Calculated properties

1. amorphous Si3N4 with 4.3 NH2 and 4.3 NH per nm², reaction N-H* + Hf(MeCp)2Me2 → N-Hf(MeCp)2Me* + CH4 (Hf(MeCp)2Me2 = dimethylbis(methylcyclopentadienyl)hafnium) at a full inhibitor layer of acetylacetone (enol) (bound by Hacac + NH2* → C5H7O2* + NH3; 3.4 per nm²), 1.16 nm² cell, gas at 10 Pa: transition-state theory on r2SCAN+rVV10 (remark: not checked against measurements; from a constrained structure, not a true saddle; its edge-sharing tetrahedra may be unusually reactive; one patch of a glass that a learned potential made; the final products' energy is unknown; the slab has a lower form; with estimated vibrations) log10 of the net rate per site in s⁻¹ at 150 °C, ignoring competing reactions -96.1, log10 of the net rate per site in s⁻¹ at 250 °C, ignoring competing reactions -78.4, log10 of the net rate per site in s⁻¹ at 350 °C, ignoring competing reactions -66.3
2. an isolated pair of neutral Ne and Mn atoms, lowest electronic state found: scalar-relativistic r2SCAN HOMO energy at 1.5 Å -4.13 eV, HOMO energy at 1.6 Å -4.05 eV, HOMO energy at 1.8 Å -3.99 eV, HOMO energy at 2 Å -4.02 eV, HOMO energy at 2.2 Å -4.11 eV, HOMO energy at 2.4 Å -4.21 eV
3. bulk Ir (space group Fm-3m), etch reaction Ir(s) + HCOOH(g) → Ir(HCOO)(g) + 0.5 H2(g): r2SCAN+rVV10 (remark: another spin state is close in energy) energy of the overall reaction per atom removed 6.83 eV
4. amorphous In-Ga-Zn oxide (In:Ga:Zn = 1:4:1), Zn atom (bonded to 5 O; 3.14 Å from the defect) at an O vacancy holding one H (charge +1; as H on metal; the missing O was bonded to 3 Ga; nearest metals Ga at 1.8 Å, Ga at 2.0 Å, Ga at 2.2 Å, Ga at 3.1 Å and Zn at 3.1 Å): LAK on r2SCAN geometries (remark: such values missed their lab check; a learned potential made the glass; the sign means little, as η is near 1) C_Q (e²qQ/h) of ⁶⁷Zn -16.1 MHz